First-principles data

Calculations on an As substitutional on C in Si2CN4 (space group No. 41) with HSE06 (remark: this charge state isn't settled) yield a minimum As–N interatomic distance in charge state +1 of 1.64 Å, an off-centre displacement of the As atom at charge +1 of 0.65 Å, a minimum As–N interatomic distance in charge state 0 of 1.67 Å, an off-centre displacement of the As atom at charge 0 of 0.70 Å, a minimum As–N interatomic distance in charge state -1 of 1.71 Å and an off-centre displacement of the As atom at charge -1 of 0.79 Å.
With r2SCAN, we obtain for As at an interstitial site in ordered Sc0.125Al0.875N (space group No. 8) (an ordered alloy) a minimum As–N interatomic distance in charge state +5 of 1.79 Å, a minimum As–N interatomic distance in charge state +3 of 1.83 Å, a minimum As–N interatomic distance in charge state +1 of 1.75 Å, a minimum As–N interatomic distance in charge state 0 of 1.81 Å and a minimum As–N interatomic distance in charge state -1 of 1.91 Å.